Simulation summary

formula, symmetry, system, theory, remark, result
SrZnYTaO6, F-43m, -, PBEsol, doubtful: two programs disagree under PBEsol, effective mass of electrons 0.73 m0
Zr2IrNi3Si4, P-4m2, -0.5% biaxial strain in the (001) plane, TPSS, -, N(E) within ~0.2 eV of EF 0.413 states/eV per atom